Crystal; Case; Theory; Remark; net Bader charge of the krypton atom [e]; Maximum atomic displacement of the glass [Å]; Glass deformation energy E_def [eV]
densified amorphous SiO2; one Kr atom, at one cell's bottleneck, in a ring of 8 Si and 8 O atoms, centred 1.84 Å from the nearest atom of the undisturbed glass, closest contact Kr to O 2.57 Å, at the transition state; r2SCAN+rVV10; the glass is a bond-switching model; 0.02; 0.78; 1.11